[r2SCAN meta-GGA] Y5Ge2O12 in No. 12, Ti_Y center (site 2 of 3), substituted fraction x = 1/10 (remark: doubtful): N(E) within ~0.4 eV of E_F = 0.454 states/eV per atom, total spin magnetic moment of the cell = 0.977 μ_B
[DFT (PBEsol)] Nb10Mo in C2/m, (001) surface, 18.5 Å film: electron work function = 3.87 eV
[vdW-DF-C09] Cr2Rh3Zn(101) surface in No. 123, film thickness 8.5 Å (remark: doubtful: it includes the strain energy of another functional's geometry): surface energy σ = 2.80 J/m²
[r2SCAN meta-GGA] monoclinic V6C5(110) surface in No. 12, film thickness 8.4 Å: electron work function = 3.37 eV